First-principles data

## In2PdMg3La3 (P-62m, No. 189)
DFT-r2SCAN results
permittivity at 633 nm (ε1): -4.3
permittivity at 633 nm (ε2): 21